DFT results

α-Al<sub>2</sub>O<sub>3</sub> (space group R-3c), chlorine-lanthanum pair (Cl<sub>O</sub>–La<sub>Al</sub>), charge 0, spin 1/2, about C1 symmetry by DD-PBE0 on HSE06 geometries (remark: this charge is never the stable one) -> total aluminum spin population 0.28 electrons, total chlorine spin population 0.06 electrons, total lanthanum spin population 0.31 electrons, total oxygen spin population 0.36 electrons
wurtzite AlN (space group P63mc), Y on Al's site next to a vacancy of N, charge +2, spin 1/2, about Cs symmetry by PBEsol on HSE06 geometries -> total aluminum spin population 0.54 electrons, total nitrogen spin population 0.27 electrons, total yttrium spin population 0.20 electrons